Calculated properties

At the GGA-PBEsol level, Zr5SiN8 (space group I-4) shows a conduction-band effective mass of 1.97 m0.